Ca2Al2O5 (Fmmm, No. 69), aluminum on the calcium site (Al_Ca) by r²SCAN with HSE06 band edges (remark: further charges may be stable) → double acceptor level (2-/-) below E_c 0.01 eV
Sr2SnRuO6 (Fm-3m) by r2SCAN → AFM ordering temperature (T_N) 20 K
MnTi2Te4 (C2/m, No. 12) by r²SCAN + SOC → orbital magnetic moment of manganese with spins along the b axis 0.034 Bohr magnetons, manganese orbital moment m_orb for the [0.36 0 1] spin direction 0.028 Bohr magnetons, titanium orbital moment m_orb for the [0.36 0 1] spin direction -0.003 Bohr magnetons
Nb2CrFe (Fm-3m, No. 225) by r2SCAN → θ_CW -44 K
Fe2NiB2 (Cmmm) by r²SCAN + SOC → Fe orbital moment for magnetization along the a axis 0.038 Bohr magnetons, orbital moment μ_L of Fe for spins parallel to the c axis 0.045 Bohr magnetons
BaAuSn3 (I4mm) by r2SCAN → magnitude of the Au quadrupole coupling constant 44.8 MHz, max. NQR freq. (Au) 22.4 MHz
Cu2AuF8 (P-1) by r²SCAN+rVV10 → DOS(E_F) (with SOC) 0.48 per eV per atom
AsP (R-3m, No. 166) by r²SCAN+rVV10 → 1D u_rms(As) at 298 K 0.098 Å, 1D u_rms(P) at 298 K 0.100 Å
R3c BiFeO3(11-20) on Fm-3m Na2S(110) by r²SCAN+rVV10 → work of separation W_sep 0.83 J m-2, interface dipole (ID) 0.67 eV
Rb4AuHBr2 (P2/m) by r²SCAN+rVV10 → EFG V_zz (Au) 1.95 ×10²¹ V/m², Au-site field-gradient asymmetry parameter 0.63, magnitude of the Au quadrupole coupling constant 25.8 MHz, max. NQR freq. (Au) 13.7 MHz, H-site field-gradient asymmetry parameter 0.10
a-Sb–Te–Se (16 at.% Sb, 44 at.% Te and 40 at.% Se) by r²SCAN with HSE06's shift → calculated optical band gap E_g from the Tauc plot 0.873 eV, index of refraction at 1550 nm 3.790
KNa(O2)3 (P-1, No. 2) by r²SCAN shifted to the HSE06 gap → index of refraction at 589 nm 1.48, linear absorption coefficient (direct transitions, 589 nm) 14 per μm